Computed values

HfRb₂O₃ (space group Pnma)
functional: r2SCAN0
high-frequency dielectric constant ε_∞: 2.47
frequency of the lowest-lying optic mode at the zone centre: 14 1/cm
highest zone-centre vibrational frequency including the LO shift: 822 1/cm

AlIn₂N₃ (space group Cmc2₁)
functional: r2SCANh
high-frequency dielectric constant ε_∞: 5.69
frequency of the lowest-lying optic mode at the zone centre: 108 1/cm
highest zone-centre vibrational frequency including the LO shift: 767 1/cm

TaAlMg₂N₄ (space group Pmn2₁)
functional: r2SCAN meta-GGA
high-frequency dielectric constant ε_∞: 4.75
frequency of the lowest-lying optic mode at the zone centre: 123 1/cm
highest zone-centre vibrational frequency including the LO shift: 876 1/cm

VNaO₃ (space group R3c)
functional: r2SCAN meta-GGA
high-frequency dielectric constant ε_∞: 5.10
frequency of the lowest-lying optic mode at the zone centre: 98 1/cm
highest zone-centre vibrational frequency including the LO shift: 935 1/cm
average frequency ω_avg of the polar lattice vibrations: 193 1/cm

AlLaN₂ (space group Pna2₁)
functional: r2SCAN meta-GGA
high-frequency dielectric constant ε_∞: 6.33
frequency of the lowest-lying optic mode at the zone centre: -6 1/cm
highest zone-centre vibrational frequency including the LO shift: 788 1/cm

ordered In₀.₄Al₀.₆As (space group Cmc2₁)
functional: r2SCANh
high-frequency dielectric constant ε_∞: 8.87
frequency of the lowest-lying optic mode at the zone centre: 56 1/cm
highest zone-centre vibrational frequency including the LO shift: 381 1/cm

Sm₄Si₂O₇Te₃ (space group I4₁/amd)
functional: r2SCANh
high-frequency dielectric constant ε_∞: 5.90
frequency of the lowest-lying optic mode at the zone centre: 22 1/cm
highest zone-centre vibrational frequency including the LO shift: 984 1/cm

AlZn₂CsTe₄ (space group P2/c)
functional: HSEsol
high-frequency dielectric constant ε_∞: 4.78
frequency of the lowest-lying optic mode at the zone centre: 27 1/cm
highest zone-centre vibrational frequency including the LO shift: 350 1/cm

Ti₃Zn₂O₈ (space group C2/m)
functional: r2SCANh
high-frequency dielectric constant ε_∞: 4.77
frequency of the lowest-lying optic mode at the zone centre: 73 1/cm
highest zone-centre vibrational frequency including the LO shift: 774 1/cm

BaO (space group P63/mmc)
functional: r2SCAN meta-GGA
high-frequency dielectric constant ε_∞: 3.44
frequency of the lowest-lying optic mode at the zone centre: 78 1/cm
highest zone-centre vibrational frequency including the LO shift: 424 1/cm
average frequency ω_avg of the polar lattice vibrations: 127 1/cm
experiment: BaO (Fm-3m): electronic permittivity = 3.9 (from n squared)

BAsO₃ (space group P2₁3)
functional: r2SCAN meta-GGA
high-frequency dielectric constant ε_∞: 2.11
frequency of the lowest-lying optic mode at the zone centre: 45 1/cm
highest zone-centre vibrational frequency including the LO shift: 1396 1/cm

Mo₃Ti₅Li₂O₂₀ (space group Pnc2)
functional: r2SCANh
high-frequency dielectric constant ε_∞: 5.89
frequency of the lowest-lying optic mode at the zone centre: -189 1/cm
highest zone-centre vibrational frequency including the LO shift: 947 1/cm